[DFT-r2SCAN] Sr2AsI (R-3m), Bi substituting for Sr, 1 in 14: lattice constant a = 4.598 Å, lattice constant c = 23.66 Å, mean distance from the doped site to its 3 nearest neighbours = 2.866 Å, change in volume per atom = -0.218 %
[DFT-r2SCAN] NbPt2 (Immm), substitutional Sb on the Pt site, 1/18 substitution: lattice constant a = 2.819 Å, lattice constant b = 4.010 Å, lattice constant c = 8.526 Å, mean distance from the doped site to its 12 nearest neighbours = 2.885 Å, change in volume per atom = 1.540 %